rSCAN run on GaInN₂, film with its surfaces parallel to the (010) planes, ca. 12 Å thick, in the ordered crystal's own setting, outermost In sites occupied by Y finished: E_vac − E_CBM = 2.2 eV